DFT results

Within r2SCAN + T-matrix and Boltzmann transport, Co on the In site in ZnInGaO4 (space group R3m, rhombohedral) (ordered model, charge +1, 1 unpaired electron, no free-carrier scattering, 1e20 defects/cm³, averaged over directions) (remark: this method missed its lab check on dopants that give free carriers; the defect's scattering is probably a little low; leaves out scattering by the defect's spin or reorientation; the change in the bonds probably reaches beyond the atoms calculated; the real, disordered material conducts heat much less well) is found to have a lattice thermal conductivity κL at 300 K including only the force-constant perturbation of the defect of 21.9 W m-1 K-1.
Co/Si-terminated CoSi2(110) with adsorbed CH2CC was studied in rev-vdW-DF2, where its shortest C-Si distance (adsorbate C, surface Si) equals 1.83 Å, its shortest C-Co distance (adsorbate C, surface Co) equals 2.06 Å, its longest C-C bond length in the adsorbate equals 1.44 Å and its d(C–H) in the adsorbate equals 1.10 Å.
Within r2SCAN ΔSCF, the metal atom (of those within 4 Å) whose 1s level changes most at an O vacancy (charge +2) in amorphous In-Ga-Zn oxide (In:Ga:Zn = 2:1:3) (remark: not checked against measurements; a learned potential made the glass; some sites include a lasting rearrangement of the glass) is found to have a 1σ scatter in ΔEB(In 3d) over 13 sites where the atom is In of 0.34 eV and a 1σ scatter in ΔEB(Zn 2p) over 17 sites where the atom is Zn of 0.43 eV.
The reaction (O)2Zr(NMe2)2* + H2O → (O)2Zr(NMe2)(OH)* + HNMe2 (co-reactant's ligand exchange; following O-H* + Zr(NMe2)4 → O-Zr(NMe2)3* + HNMe2 and then O-H* + O-Zr(NMe2)3* → (O)2Zr(NMe2)2* + HNMe2; the grafted Zr is bonded to two O and one OH of the surface) on amorphous SiO2 with 4.1 OH per nm² (1.45 nm² cell) was studied in rev-vdW-DF2//r2SCAN+rVV10 (remark: not checked against measurements; includes a rearrangement of the surface; one patch of a glass that a learned potential made), where its energy change on reactant adsorption (adsorbed minus separated) equals -0.73 eV.
Within DD-PBE0 on HSE06 geometries, the N–N complex (N(O)–N(O)) in ordered Hf0.5Zr0.5O2 (space group Pc, monoclinic) (polar orthorhombic phase, Hf and Zr in alternate (001) planes, charge -1, spin 1/2, on the O site with 2 Hf and 1 Zr at a mean 2.11 Å and the O site with 2 Hf and 2 Zr at a mean 2.19 Å, about C1 symmetry, nucleus: Hf with 1 N at 2.10 Å and 6 O at 2.11 to 2.25 Å, 2.1 Å from the atom with the most spin) (remark: this charge is never the stable one; the isotropic part lacks core polarization) is found to have a ¹⁷⁷Hf Fermi contact hyperfine interaction of -25.1 MHz and a ¹⁷⁷Hf dipolar HFC A_dip (A∥ = A_iso + 2A_dip) of 0.71 MHz.
Within transition-state theory on r2SCAN+rVV10, the reaction Si-C + HCl → Si-Cl + H-C of one molecule with one Si-C bond in hydrogen-free a-SiOC containing 9 at.% carbon (Si42C10O64 cell) (at one 1.97 Å bond picked for a low transition state, with the attacked Si bonded to 2 O and 2 C, and the leaving C to 4 Si at angles of 84°, 104° and 129° to the bond) (remark: not checked against measurements; the glass is a bond-switching model; no tunnelling or back reaction) is found to have a log₁₀ A (pre-exponential factor A in s⁻¹, with zero-point correction, 25 °C) of 13.1, a log10 of the rate constant in s⁻¹ from the pre-reaction complex at 400 °C of 1.5, a log10(r/s⁻¹) for the per-bond rate r at 400 °C and an equilibrium gas pressure of 1 bar of -2.9, a log₁₀ A (pre-exponential factor A in s⁻¹, with zero-point correction, 400 °C) of 12.4, a log10 of the rate constant in s⁻¹ from the pre-reaction complex at 900 °C of 5.9 and a log10(r/s⁻¹) for the per-bond rate r at 900 °C and an equilibrium gas pressure of 1 bar of 0.8.
Within rev-vdW-DF2, the reaction IrCp(CO)2* → Ir(cyclo[CCHCHCHCH])(CO)2* + H* on Ir(100) (remark: this method missed its lab check; an adsorbate's ring lies on the surface, and has nearly left its metal; it probably has a faster way to split) is found to have a barrier height from the adsorbed reactant to the transition state of 0.69 eV.
Within DFT-r2SCAN, vacancy-assisted Os migration in IrO2 (space group P42/mnm, tetragonal) (on Ir's site, paired with a vacancy of Ir, rich limits set by the pure elements or spontaneous vacancies, ignoring other compounds) (remark: this method missed its lab check; diffusion in real samples may be far faster) is found to have an Ir-rich activation energy for diffusion via equilibrium vacancies of 8.53 eV and an O-rich activation energy for diffusion via equilibrium vacancies of 5.68 eV.
Within ωB97M-V/SMD//B3LYP-D4, the second transition state in the aqueous cleavage of the Si-O bond of Si(OH)2F-OSi(OH)3 (a cluster model of SiO2) by HF (6 further explicit waters, etchant at 1 mol/L, associative path; at this point: H transfer) is found to have a bond order (Wiberg) of the Si–O linkage to the departing fragment of 0.40, an IAO partial charge of the central Si of 1.98 e and a leaving O atom charge (IAO) of -0.91 e.
Within PBEsol on HSE06 geometries, an O vacancy with added N (charge +3; spin moment 2 μB; 1.1 Å into the amorphous In3GaZn2O8 from the interface; nearest its centre are N at 0.0 Å, O at 1.2 Å and Al at 1.9 Å) in a stack of amorphous Al2O3/amorphous In3GaZn2O8 heterostructure (remark: atoms' shifts narrowly missed their lab check; one small model of the interface; includes a wider rearrangement of the stack; atoms move off their sites) is found to have a defect-induced initial-state O 1s CLS of a single atom at 1.2 Å from the centre of the defect of 3.04 eV, a defect-induced initial-state Al 2p CLS of a single atom at 1.9 Å from the centre of the defect of 1.00 eV, a defect-induced initial-state In 3d CLS of a single atom at 2.7 Å from the centre of the defect of 0.60 eV, an initial-state O 1s core-level shift (CLS) in binding energy due to the defect for a single atom at 2.9 Å from its centre (lower in value of 2 inequivalent sites there) of 0.58 eV, a defect-induced initial-state O 1s binding-energy shift for one atom 2.9 Å from the defect center (higher-valued of 2 site types at that distance) of 0.72 eV and a defect-induced O 1s XPS binding energy shift in the initial-state approximation for an atom located 3.0 Å from the center of the defect, ranked 3rd of the 3 types there in descending order of value of 0.24 eV.
Within DFT-r2SCAN, an O atom (bonded to 3 Ga; 3.16 Å from the defect) at an O vacancy holding two H (charge +2; as one H on metal and a hydroxyl; the missing O was bonded to 1 In, 1 Ga and 1 Zn; nearest metals Ga at 2.0 Å, In at 2.2 Å, Zn at 2.2 Å, Ga at 3.2 Å and Ga at 3.8 Å) in amorphous phase of In-Ga-Zn-O with 1:4:1 cation stoichiometry (remark: such values missed their lab check; a learned potential made the glass) is found to have a NQCC C_Q for ¹⁷O of 6.11 MHz and an electric field gradient asymmetry parameter of 0.12.
Within DFT-r2SCAN, the P63mc phase of ZnO incorporating 2.6×10²¹ Ti atoms per cm³ in place of 6.25% of its Zn atoms (periodic array of neutral dopants, at the undoped r2SCAN lattice, site symmetry m) (remark: not checked against measurements; another form is close in energy, and other methods may prefer it) is found to have a mean Ti nearest-neighbour bond length of 1.947 Å, a minimum nearest-neighbor bond length d_min of Ti of 1.913 Å, a largest distance from Ti to a nearest neighbor of 1.972 Å, a magnitude of the Ti off-centring from the lattice site of 0.12 Å, a spin magnetic moment per dopant atom of 1.03 μB and a mean undoped-host bond length at the substitution site of 1.973 Å.
A surface Zn atom (bonded to 3 O, and to N of the adsorbate; 1.3 Å below the adsorbate-free surface's top heavy atom) beside intact adsorbed trisilylamine on hydroxyl-covered wurtzite-type ZnO(0001) bearing 5.6 bridge-bonded OH groups per square nanometer (coverage 0.92 per nm²) was studied in r2SCAN ΔSCF on r2SCAN+rVV10 geometries (remark: its lab check passed, but had no case like this; the slab has an unscreened polarization field; the slab's own field lowers the top's lines by roughly 0.2 eV against the substrate's; its calibration, in a metal, may not carry over; at best metastable, as a reacted form is lower; a bond of the surface opens), where its binding energy Eb of the zinc 2p3/2 level with respect to the vacuum level of the surface without adsorbates (calibrated to one measured line) equals 1024.52 eV.
Within ωB97M-V//ωB97X-D3(BJ), the reactant complex of the gas-phase protolysis Ti(OH)Br3 + H2O → Ti(OH)2Br2 + HBr (singlet) (remark: not checked against measurements) is found to have an enthalpy relative to the separated reactants at 298 K of -37.2 kJ/mol.
Within r2SCAN-D4//ωB97X-D3(BJ), the gas-phase ligand-exchange reaction HfH3I + AlH3 → HfH4 + AlH2I (remark: not checked against measurements) is found to have a molar reaction enthalpy ΔrH at T = 298 K of 53.2 kJ/mol.
Within HSE06 on r2SCAN geometries, the P63mc phase of ZnO incorporating 2.6×10²¹ Tl atoms per cm³ in place of 6.25% of its Zn atoms (periodic array of neutral dopants, at the undoped r2SCAN lattice, no spin-orbit coupling) (remark: not checked against measurements; its carriers are neither clearly free nor bound) is found to have a calculated centre of gravity of the majority-spin impurity band in the band gap above the top of the valence band of 2.27 eV, a calculated E_bottom(in-gap impurity band, majority spin) − EV of 1.20 eV, a calculated energy from the top of the valence band to the top of the majority-spin impurity band within the bandgap of 2.67 eV, a filling fraction of the dopant-induced majority-spin band in the gap of 89 %, a fraction of the majority-spin in-gap impurity band localized on Tl of 35 % and a projection of the spin-up (majority) in-gap impurity band onto the atoms adjacent to Tl of 45 %.
Within r2SCAN+rVV10, the reaction O-H* + O-Mg(OH)* → (O)2Mg* + H2O (condensation; following O-H* + MgCp2 → O-Mg(C5H5)* + CpH and then O-Mg(C5H5)* + H2O → O-Mg(OH)* + CpH; the grafted Mg is bonded to one O and two OH of the surface) on hydroxylated MgO(111), with 13.1 bridging OH per nm² (0.91 nm² cell) (remark: not checked against measurements; other bonds change too) is found to have an energy of the separated products relative to the initial state of 2.38 eV.
Be-doped InAlP2 (P-4m2, 1.4×10²¹ cm⁻³, 12.5% of In sites substituted) (ordered alloy, periodic array of neutral dopants, at the undoped r2SCAN lattice, no spin-orbit coupling) was studied in TASK on r2SCAN geometries (remark: not checked against measurements), where its separation above the conduction band edge of the valley at 0.21 of the way from Γ to Z, undoped host equals 0.108 eV, its Δ(E_valley − E_CBM) on doping for the conduction valley at fraction 0.21 from Γ toward Z equals -0.039 eV, its energy of the conduction valley at R relative to the band edge in the undoped host equals 0.102 eV and its change on doping of the conduction-band valley energy at R relative to EC equals -0.019 eV.
Within DFT-r2SCAN, a Ga atom (bonded to 4 O; 3.67 Å from the defect) at an O vacancy (charge 0; the missing O was bonded to 4 In; nearest metals In at 1.8 Å, In at 2.1 Å, In at 2.3 Å, In at 2.7 Å and Ga at 3.7 Å) in amorphous indium gallium oxide with an atomic In:Ga ratio of 2:1 (remark: not checked against measurements; a learned potential made the glass; with the core hole its sign may differ) is found to have an initial-state Ga 1s core-level shift (CLS) from the mean Ga binding energy in the defect-free film of 0.22 eV and a defect-induced initial-state shift in the Ga 1s binding energy of the same atom of -0.04 eV.
The O–S complex (O(i)–S(C)) in 4H-SiC (4H polytype, charge +1, spin 1/2, on the quasi-cubic site of C, about C1 symmetry, nucleus: Si with 4 C at 1.80 to 1.89 Å, 1.8 Å from the atom with the most spin) was studied in r2SCAN on HSE06 geometries (remark: this charge is never the stable one; the isotropic part lacks core polarization), where its ²⁹Si Fermi contact term equals 29.9 MHz and its anisotropic ²⁹Si hyperfine constant b (A∥ = a + 2b) equals -1.78 MHz.
the gas-phase protolysis Ru(acac)2(CO)2 + N2H4 → Ru(NH2NH)(acac)(CO)2 + Hacac (Hacac: acetylacetone (enol), acac: acetylacetonate) was studied in PW6B95-D3(BJ)//ωB97X-D3(BJ) (remark: the same calculation in ωB97M-V missed its lab check on activation energies), where its enthalpy of activation at 298 K (singlet pathway, from separated reactants) equals 84.4 kJ/mol.
Within HSE06 on r2SCAN geometries, a Ga atom (bonded to 5 O; 2.81 Å from the defect) at an O vacancy holding one H (charge -1; as H on metal; the missing O was bonded to 4 Ga; nearest metals Ga at 1.4 Å, Ga at 1.8 Å, Ga at 2.3 Å, Ga at 2.5 Å and Ga at 3.3 Å) in amorphous indium gallium oxide with an atomic In:Ga ratio of 1:5 (remark: such values missed their lab check; a learned potential made the glass; it may ionize in a larger cell; metals trap two of the electrons, and in HSE06 such forms are almost never as stable as charge +1; the sign means little, as η is near 1) is found to have a NQCC C_Q for Ga-71 of -28.5 MHz.
a vacant O site near the interface of SiO2 on both polar faces of Al0.25Ga0.75N (3.0 Å into the amorphous SiO2 from interface 1, the metal face, (0001), of Al0.25Ga0.75N against SiO2, total charge 0, reaction: Si-Si + a free H atom → Si• + H-Si, or a bridge of H) was studied in r2SCAN+rVV10 + transition-state theory with a kT/h prefactor (remark: one path at one site in one model; not checked against measurements), where its log10(k_forward [s⁻¹]), ZPE included, at 125 °C equals 10.6, its log10(k_forward [s⁻¹]), ZPE included, at 400 °C equals 11.7, its log10 of the reverse-reaction rate per second with zero-point vibrational energy correction, 125 °C equals 4.7 and its log10 of the reverse-reaction rate per second with zero-point vibrational energy correction, 400 °C equals 8.3.
Within DFT-r2SCAN, Ta diffusion along the Σ3(111)[1-10] symmetric tilt GB in fcc Rh (remark: this method missed its lab check) is found to have an Em(Ta_Rh–V_Rh) along [1-10] of 1.95 eV and an Em(Ta_Rh–V_Rh) along [11-2] of 1.95 eV.